crystal & symmetry & system & theory & remark & result \\
\hline
CuAu-I-type PtMn & - & Si-on-Mn substitution, sublattice concentration 1/16 & hybrid DFT (HSE06) & not the ground state & density of states within about 0.4 eV of the Fermi level 0.209 states/eV per atom; spin polarisation near the Fermi level -4.21 %; net spin moment of the cell 68.8 μB; largest spin moment on one atom 4.315 μB \\
pseudobrookite-type Sc2TiO5 & - & - & DFT-PBEsol & - & transverse speed of sound in a polycrystal 4.255 km/s; elastic Debye temperature 614.7 K \\
Au3Cu2Ge & P4/mmm & As-on-Ge substitution, sublattice concentration 1/4 & DFT-PBEsol & doubtful & substitution energy 0.30 eV \\
Ti2MnFe & P4/mmm & (110) surface, 8.3 Å film & DFT-PBEsol & - & mean distance to the nearest neighbour 2.480 Å; distance between the film's outermost nuclei 6.258 Å; shortest distance between two atoms 2.419 Å \\
BaCoAuP & P4/nmm & (100) face, d_slab = 5.7 Å & DFT-PBEsol & doubtful: the average over energy may be far from the value at the Fermi level itself, and can even change the other way & density of states within about 0.2 eV of the Fermi level 0.590 states/eV per atom \\
FeCoSi & - & (010) film, about 7 Å thick & DFT-PBEsol & - & density of states within about 0.2 eV of the Fermi level 0.830 states/eV per atom; spin polarisation near the Fermi level -29.18 %; largest spin moment on one atom 2.406 μB \\
Mn3Si & Fm-3m & Zn substituting for Mn (next to 8 Mn), 1 in 24 & DFT (LDA) & - & density of states within about 0.4 eV of the Fermi level 1.146 states/eV per atom; spin polarisation near the Fermi level 21.03 %; net spin moment of the cell 19.63 μB; largest spin moment on one atom 2.020 μB \\
Ru2Ni3Si5 & Cmmm & - & MACE-MPA-0 (machine-learned potential) & - & formation energy -0.41 eV per atom \\
RuRhCoAl3 & P3m1 & (11-20) face, d_slab = 6.2 Å & MACE-MPA-0 (machine-learned potential) & - & surface energy 2.10 J/m² \\
Mg3PdAu & Cmcm & - & PET-OMat-S (machine-learned potential) & - & formation energy -0.56 eV per atom \\
Pt2Si & P31m & Rh substituting for Pt (11-fold site), 1 in 18 & DFT-PBEsol & - & lattice constant c 3.577 Å; mean distance from the doped site to its 11 nearest neighbours 2.730 Å; change in volume per atom -0.019 % \\
Sc4FeCoSi2Ge2 & Cm & - & SevenNet-0 (machine-learned potential) & - & volume 16.6 Å³ per atom \\